DFT results

gas-phase reaction ZnEtCl → ZnHCl + C2H4 by ωB97M(2)//PBE0-D3(BJ) (remark: not checked against measurements) => single-step enthalpy barrier at 298 K 219.6 kJ mol⁻¹
gas-phase dissociation InMe(CF3)⁺ → InMe + CF3⁺ by ωB97M-V//ωB97X-D3(BJ) (remark: not checked against measurements) => dissociation energy at 0 K 3.39 eV
splitting of CHOH* into CH* + OH* on the mixed aluminum/cobalt-terminated CoAl(110) surface by RPBE//rev-vdW-DF2 => ETS − EIS, with the adsorbed reactant as initial state 0.02 eV
amorphous phase of In-Ga-Zn-O with 2:1:1 cation stoichiometry, O atom (bonded to 2 In, 1 Ga and 1 Zn; 3.17 Å from the defect) at an O vacancy (charge 0; the missing O was bonded to 3 In and 1 Ga; nearest metals In at 1.5 Å, In at 1.9 Å, Ga at 2.4 Å, In at 2.8 Å and Zn at 3.2 Å) by LAK on r2SCAN geometries (remark: such values missed their lab check; a learned potential made the glass; includes a lasting rearrangement of the glass) => ¹⁷O quadrupolar coupling constant C_Q 3.46 MHz
the aqueous cleavage of the B-O bond of BF2-OSi(OH)3 (a cluster model of borosilicate glass) by water (helped by H3PO4), 3 further explicit waters, etchant at 1 mol/L, associative path by ωB97M-V/SMD//B3LYP-D4 (remark: this method missed its lab check; no saddle was found, so a constrained structure stands in for it) => electronic energy of the first transition state (B-O bond formation) relative to the separated reactants -51.5 kJ mol⁻¹
amorphous Si2N2O with 1.7 NH2, 3.4 OH and 3.4 NH per nm², etch step (*NH)2(*O)Si(OH) + HF(g) → (*NH)(*O)SiF(OH) + *NH2 (HF breaking the Si-N back bond), at the Si that starts bonded to O at 1.62, O at 1.66, N at 1.70 and N at 1.73 Å, whose 1.73 Å bond breaks, 1.18 nm² cell by RPBE//r2SCAN+rVV10 (remark: not checked against measurements; its edge-sharing tetrahedra may be unusually reactive; one patch of a glass that a learned potential made; one site of one small amorphous model; the surface is metastable, as it has a lower form) => reaction energy from separated reactants to product -0.48 eV
appearance of H⁺ from gaseous SiHF under electron impact (co-products: SiF + 2 e⁻) by PBE0-D3(BJ)//ωB97X-D3(BJ) (remark: not checked against measurements) => reaction threshold energy from thermochemistry at 0 K 16.62 eV
bare Ru(0001) versus amorphous SiO2 with 4.1 OH per nm², initial uptake of bis(ethylcyclopentadienyl)ruthenium after the inhibitor acetic acid (100 Pa; a layer with a one-molecule gap in each cell wherever it stays), precursor at 10 Pa by transition-state theory on optB88-vdW//r2SCAN+rVV10 (no better than guessing on published processes) (remark: r2SCAN+rVV10 missed its lab check on sticking probabilities; first steps on ideal surfaces, not a film's selectivity; one patch of a glass that a learned potential made; the slab has a lower form; this approach missed its lab check on selectivity; uptake on Ru(0001) is rough) => decadic logarithm of the uptake rate ratio r(Ru(0001))/r(SiO2) at 150 °C 10.0
Mo, cell and coordinates from the r²SCAN meta-GGA by r2SCAN + SOC + Boltzmann transport with a constant mean free path (remark: the same calculation in r2SCAN missed its lab check; the mean Hall coefficient's sign depends on the scattering that is assumed) => ordinary RH (295 K, B → 0) -0.004 ×10⁻¹⁰ m³/C
reaction ScCp2* + AlH(CH3)2Cl* → ScHCp2* + Al(CH3)2Cl* on Al/Sc-terminated Al3Sc(111) by harmonic transition-state theory on RPBE//rev-vdW-DF2 (remark: the saddle is only one stage's, and another may be higher; DFT didn't follow the whole path) => log10 of the site-normalized forward rate constant in s⁻¹ at unit coverages, 200 °C 2.3, log10 of the site-normalized forward rate constant in s⁻¹ at unit coverages, 300 °C 4.0, log10 of the site-normalized forward rate constant in s⁻¹ at unit coverages, 400 °C 5.1, lg(k_rev/s⁻¹) at 300 °C, site-normalised, unit coverages 2.8
amorphous phase of In-Ga-Zn-O with 4:2:3 cation stoichiometry, O atom (bonded to 1 Ga and 3 Zn at 1.90 to 2.14 Å), defect-free, melt-quenched sample 1 by r²SCAN (remark: such values missed their lab check; a learned potential made the glass) => ¹⁷O quadrupolar coupling constant C_Q 3.61 MHz, EFG asymmetry parameter η 0.74
third transition state in the aqueous cleavage of the Ge-Si bond of Ge(SiH3)(OH)2-SiH3 (a cluster model of SiGe) by HF2⁻ with NH4⁺, 3 further explicit waters, etchant at 1 mol/L, its parts already together, associative path; at this point: H transfer by B3LYP-D4/C-PCM => Ge–Si(leaving group) distance 4.106 Å, imaginary frequency (absolute value) 897 cm-1
NTa2 (space group P-31m, trigonal), interstitial W diffusion by r²SCAN (remark: not checked against measurements; a lower, disordered structure isn't counted) => Em in the (001) plane 1.02 eV, 3D migration barrier 1.23 eV, solution energy at the highest saddle point, relative to bulk W 10.08 eV
dissociation of gaseous AlHBr2⁺ into AlHBr and Br⁺ by ωB97M-V//ωB97X-D3(BJ) (remark: not checked against measurements) => dissociation energy at 0 K 5.71 eV
GaInO4Zn (space group P2/m, monoclinic), Si_Ga-F_i pair, Ga and Zn ordered in rows, charge +1, spin 1/2, about C1 symmetry, nucleus: Zn with 5 O at 1.95 to 2.17 Å, 2.0 Å from the atom with the most spin by PBEsol on HSE06 geometries (remark: a lower, rearranged state exists) => CQ(⁶⁷Zn) -22.5 MHz, integrated spin magnetization in the atom's Voronoi volume 0.007 electrons
MgO, vacancy-assisted diffusion of substitutional Cl on O sites, path: the lowest for long-range travel, charge +1 by DD-r2SCAN (remark: a rival form or path lies close; not checked against measurements) => pressure derivative of the migration barrier, dE_m/dP 10.6 Å^3, minimum ∂Em/∂ε_biax over orientations, (001) plane, tensile strain positive -247 meV/%, maximum ∂Em/∂ε_biax over orientations, (001) plane, tensile strain positive -128 meV/%, minimum strain derivative of the migration barrier over orientations, uniaxial stress along [110] (tensile strain positive) -167 meV/%, upper limit over orientations of the slope of hopping barrier versus tensile strain, uniaxial loading along [110] -44 meV/%
an isolated pair of neutral Si and Kr atoms, lowest electronic state found, classical scattering by the repulsive part of the potential, by centre-of-mass energy by scalar-relativistic MP2 (remark: not checked against measurements) => diffusion cross section at 100 eV 3.93 Å², diffusion cross section at 300 eV 2.16 Å², diffusion cross section at 1000 eV 1.04 Å², diffusion cross section at 3000 eV 0.481 Å²
Σ7 (321)[-111] symmetric tilt grain boundary in bcc Nb by r²SCAN (remark: this method missed its lab check) => γGB 1.003 J m⁻², excess volume per unit interface area 0.10 Å
Ru(10-15): H2* → 2 H* by r2SCAN+rVV10//rev-vdW-DF2 (remark: not checked against measurements) => reaction energy at infinite separation of the adsorbed species -0.75 eV
Si–Si bond scission in Si(SiH3)(OH)2-SiH3 (Si cluster model) by aqueous F⁻ in the presence of NH4⁺, 3 more waters included explicitly, 1 mol dm⁻³ etchant with its components already associated, proceeds associatively by ωB97M-V/SMD//B3LYP-D4 (remark: this method missed its lab check) => electronic energy of the pre-reaction complex with respect to the separated reactants -53.2 kJ mol⁻¹, electronic energy of the first transition state (Si-F bond formation) relative to the separated reactants -29.3 kJ mol⁻¹, electronic energy of the first intermediate (adduct) relative to the separated reactants -40.8 kJ mol⁻¹, relative electronic energy of TS2 (Si–Si scission, separated reactants = 0) -22.8 kJ mol⁻¹, ΔEel(separated reactants → IM2, bond broken and new group on the central atom) -30.5 kJ mol⁻¹, ΔE(TS3, H transfer) relative to isolated reactants -20.3 kJ mol⁻¹
cyclopentadiene (C5H6) on the mixed Ni/Si termination of NiSi(111) by detailed balance with unit sticking on optB88-vdW//rev-vdW-DF2 (remark: the same calculation in rev-vdW-DF2 missed its lab check on binding energies) => log10 of the rate constant for desorption in s⁻¹ at 200 °C -0.5, log10 of the rate constant for desorption in s⁻¹ at 300 °C 2.9, log10 of the rate constant for desorption in s⁻¹ at 400 °C 5.2
an isolated pair of neutral Ar and Cs atoms, lowest electronic state found, relative to the separate atoms by scalar-relativistic MP2 (remark: not checked against measurements) => pair potential V(r) at r = 2.6 Å 1.152 eV, pair potential V(r) at r = 2.8 Å 0.582 eV, pair potential V(r) at r = 3 Å 0.296 eV, pair potential V(r) at r = 3.25 Å 0.132 eV, pair potential V(r) at r = 3.5 Å 0.066 eV, pair potential V(r) at r = 3.75 Å 0.037 eV
oxygen-deficient tetragonal HfO2 (P42/nmc), 6.25% of O sites vacant with no charge compensation, Hf32O60 supercell, zero stress by HSE06 (remark: not checked against measurements; the tetragonal cell is distorted, and is tetragonal only on average) => mean electronic dielectric constant 5.23
GaAs (F-43m) with Mg on 3.7% of the Ga sites (8.1×10²⁰ cm⁻³), periodic array of neutral dopants, at the undoped r2SCAN lattice, no spin-orbit coupling by LAK on r2SCAN geometries (remark: not checked against measurements) => impurity scattering potential for holes (rms matrix element times cell volume) at q = 0.64 Å⁻¹ and 0.34 eV from the valence band edge 28 eV Å³